* stannite copper zinc tin sulfide, selenium substituting for copper (Se_Cu), 1 out of 10: PBEsol substitution energy 2.24 eV
* YSc2In3N6 (Pmm2), Cd substituting for In (site 1 of 3), 1 in 6: optB86b-vdW (remark: doubtful: it includes the strain energy of another functional's geometry) substitution energy 1.56 eV
* cubic Laves phase LaPt₂, nickel substituting for platinum (Ni_Pt), 1 out of 16: r2SCAN substitution energy 1.11 eV
* rhombohedral PdCu₆ (R3̄m), zinc substituting for copper (Zn_Cu) (site 3 of 3), 1 out of 24: r2SCAN substitution energy -0.43 eV
* tetragonal ordered Zr₀.₅Ti₀.₅PdCuAl (P4̄m2), scandium substituting for titanium (Sc_Ti), 1 out of 4: r2SCAN+SOC (remark: doubtful: it includes the strain energy of another functional's geometry) substitution energy -0.49 eV
* BaAl2O4 (P6322), Sc substituting for Al, 1 in 12: MACE-MPA-0+D3(BJ) (machine-learned potential) substitution energy -0.13 eV
* NbIr (P4/mmm), Ta substituting for Nb, 1 in 16: optB88-vdW (remark: doubtful: it includes the strain energy of another functional's geometry) substitution energy -0.23 eV
* orthorhombic zinc metasilicate (Ibam), nickel substituting for silicon (Ni_Si), 1 out of 8: AM05 (remark: doubtful: it includes the strain energy of another functional's geometry) substitution energy 8.41 eV
* monoclinic Pb₄SnSe₄Te (Cm), aluminum substituting for lead (Al_Pb) (site 2 of 4), 1 out of 12: r2SCAN substitution energy 0.82 eV
* tetragonal NbW₃Si₈ (P4/mmm), zinc substituting for silicon (Zn_Si) (site 4 of 4), 1 out of 32: r2SCAN+SOC substitution energy 1.16 eV
* MoSi2-type Au2Al (I4/mmm), Cd substituting for Al, 1 in 16: HSE06 substitution energy 0.83 eV
* tetragonal BaMgAg₂In (I4̄m2), cesium substituting for barium (Cs_Ba), 1 out of 5: LDA (remark: doubtful: it includes the strain energy of another functional's geometry) substitution energy 1.67 eV
* Ti4AgIn3 (Fmmm), Zn substituting for In (next to 4 Ag and 8 Ti), 1 in 12: PET-OMAD-S (machine-learned potential) substitution energy 0.35 eV
* orthorhombic Hf₂Zr₄CN₅ (Pmmm), sulfur substituting for nitrogen (S_N) (site 1 of 3), 1 out of 20: BEEF-vdW (remark: doubtful: it includes the strain energy of another functional's geometry) substitution energy 2.16 eV
* Nb3Mo5 (Im-3m), Sn substituting for Nb, 1 in 12: MACE-MPA-0 (machine-learned potential) substitution energy 0.99 eV
* cubic Ti₆Ir₇Al₁₆ (Fm3̄m), sodium substituting for titanium (Na_Ti), 1 out of 6: PBEsol substitution energy 2.13 eV
* hexagonal trinickel nitride (P6₃22), tin substituting for nickel (Sn_Ni), 1 out of 18: LDA (remark: doubtful: it includes the strain energy of another functional's geometry) substitution energy 2.03 eV
* triclinic HfZr₂Se₂Te₄ (P1), arsenic substituting for tellurium (As_Te) (site 1 of 4), 1 out of 16: r2SCAN (remark: doubtful: it includes the strain energy of another functional's geometry) substitution energy 0.82 eV
* orthorhombic Sr₂GeTe₄ (Ama2), iodine substituting for tellurium (I_Te) (site 3 of 3), 1 out of 16: HSE06 substitution energy 0.20 eV
* PtCu3Al3 (R3m), Zn substituting for Al (next to 9 Al and 3 Pt), 1 in 12: GAM (remark: doubtful: it includes the strain energy of another functional's geometry) substitution energy 0.41 eV
* monoclinic Ca₃Mg₂Al₇ (C2/m), mercury substituting for aluminum (Hg_Al) (6-fold site), 1 out of 21: r2SCAN substitution energy -0.02 eV
* Sn3Si5 (I-42m), In substituting for Sn (site 2 of 2), 1 in 15: PBEsol (remark: doubtful) substitution energy 0.40 eV
* tetragonal Mg₂AgAlTe₄ (I4̄2m), zinc substituting for aluminum (Zn_Al), 1 out of 5: r2SCAN substitution energy 1.26 eV
* CuBS2 (I-42d), Zn substituting for B, 1 in 10: r2SCAN+D3(BJ) substitution energy -0.17 eV
* orthorhombic BaAu₂GaGe (Cmme), indium substituting for gallium (In_Ga), 1 out of 6: PET-OMAD-S (machine-learned potential) substitution energy 0.15 eV
* A15 AlMo3 (#223), Bi at the Al position, sublattice concentration 1/8: r2SCAN+SOC substitution energy 3.05 eV
* TiAgZnIn (P4mm), Cd substituting for In, 1 in 8: PBEsol substitution energy 0.07 eV
* tetragonal rutile vanadium(IV) oxide, titanium substituting for vanadium (Ti_V), 1 out of 8: r2SCAN substitution energy -1.89 eV
* cubic NaPbIrH₆ (F4̄3m), platinum substituting for iridium (Pt_Ir), 1 out of 4: PET-OMat-S (machine-learned potential) substitution energy 0.62 eV
* NbW2MoTe8 (Pmm2), Sb substituting for Te (next to 1 Nb and 2 W), 1 in 16: PET-MAD-S 1.6 (machine-learned potential) (remark: doubtful: it includes the strain energy of another functional's geometry) substitution energy 1.15 eV
* orthorhombic HfPdSi (Pnma), zirconium substituting for hafnium (Zr_Hf), 1 out of 16: HSE06 substitution energy -0.22 eV
* Sr2NbN3 (C2/c), P substituting for N (site 3 of 4), 1 in 12: PBEsol substitution energy 0.71 eV